Crystal; Space group; Theory; Result
monoclinic Sc12C5N; C2/m; r²SCAN; "mean Bader charge (Sc) 1.22 e; mean Bader charge (C) -2.36 e; mean Bader charge (N) -2.01 e"
tetragonal intermetallic Ca5InGa2; I4/mcm; r²SCAN; "electrons per atom (filled shells, In 5s) 1.6; band centre from the Fermi level (filled shells, In 5s) -5.21 eV; electrons per atom (filled shells, In 5p) 3.7; band centre from the Fermi level (filled shells, In 5p) -0.95 eV; electrons per atom (filled shells, Ga 4s) 1.5; band centre from the Fermi level (filled shells, Ga 4s) -5.93 eV"